1. the reaction CH3OH* → CH3O* + H* on Ru(0001) precovered with 1.9 (MeCp) per nm², 1.59 nm² cell: optB88-vdW//rev-vdW-DF2 (remark: the same calculation in rev-vdW-DF2 missed its lab check on clean surfaces' barriers; the clean surface's cell may differ in width) change in transition-state energy from the clean surface, with both energies relative to the gas -0.02 eV